Q: What does r2SCAN+rVV10 give for a surface Si atom (bonded to 4 Ni and Si, and to Al of the adsorbate; 0.2 Å above the adsorbate-free surface's top heavy atom) beside reacted AlMe2(OiPr) (split into C4H10AlO (on Ni and Si) and CH3 (on Si)) on bare NiSi(010), in the setting Pnma, whose b is the shortest axis (coverage 0.44 per nm²) (remark: the thin slab distorts; the surface is metastable, as it has a lower form; other products may be lower)?
A: The shortest bond length Si-Ni is 2.27 Å, the longest bond length Si-Ni is 2.45 Å, the bond length Si-Si is 2.53 Å and the bond length Si-Al (to the adsorbate) is 2.51 Å.